Computed values

At the r2SCAN meta-GGA level, Na₂MnVO₄ (sodium manganese vanadium oxide) (Pc) shows a magnetic moment of 0.50 μB/atom.
According to r2SCAN+D4, LiH₂PO₄ (Pc) has a density of 2.30 g/cm³ and an energy above competing phases of 31 meV/atom. Measurements on LiH2PO4 (Pna21) find a density of 2.03 g/cm³.
At the r2SCAN meta-GGA level, Mn₂Ni₄GaSn intermetallic (P4/mmm) shows a density of 8.64 g/cm³, an energy above competing phases of 15 meV/atom, a cohesive energy of 4.20 eV/atom and a states at Fermi level of 0.47 per eV per atom.
At the r2SCAN meta-GGA level, UNb₂O₇ (uranium niobium oxide) (Cmcm) (remark: the magnetic order is undecided) shows a largest atomic moment of 1.58 μB, a magnetisation of 0.18 T, a size of the spin polarisation at Fermi level of 64 % and a lead of parallel spins over the best other order of 2 meV per magnetic atom.
At the r2SCAN meta-GGA level, CaNi₅ intermetallic (P6/mmm) shows a bulk modulus of 140 GPa.
At the r2SCAN+U+rVV10 level, MnI₂ (manganese iodide) (Pnnm) shows a lead of the best altermagnetic order over the best other of 8.7 meV per magnetic atom.
At the HSE06 hybrid DFT level, Tl₂HfI₆ (thallium hafnium iodide) (P2₁/c) shows a calculated least direct gap of 2.86 eV.
At the r2SCAN+rVV10 level, LiZnN (lithium zinc nitride) (Pnma) shows a magnetic moment of 0.00 μB/atom.
At the r2SCAN+U level, Li₅Fe₂O₈ (lithium iron oxide) (P2) shows a volume of 8.7 Å³/atom.
At the r2SCAN meta-GGA level, LiLa₂AuO₆ (lithium lanthanum gold oxide) (P2₁/c) shows a shear modulus of 53 GPa and a Young's modulus of 136 GPa.
According to HSEsol, RbInTe₂ (rubidium indium telluride) (I4/mcm) has a calculated least direct gap of 2.19 eV, a density of 5.33 g/cm³ and an energy above competing phases of -68 meV/atom.
According to DFT (PBE), GeSiO4 (I-4) has a calculated band gap of 4.61 eV.